r²SCAN run on Hg₄SSe₂Te (I4̄2m) finished: cell length a = 6.221 Å, c = 12.40 Å
GGA-PBEsol run on LaNiCuGa (R3m) finished: C13 = 56.79 GPa, C33 = 114.3 GPa, C44 = 24.15 GPa, Hill-averaged Poisson ratio = 0.330, polycrystalline longitudinal sound velocity = 4.220 km s⁻¹, transverse sound velocity v_t of the polycrystalline aggregate = 2.128 km s⁻¹